Computed values

Calculations on hexagonal MnNbSi (No. 189) with DFT-r2SCAN yield a lead of parallel spins over the best other order of -79.3 meV per magnetic atom.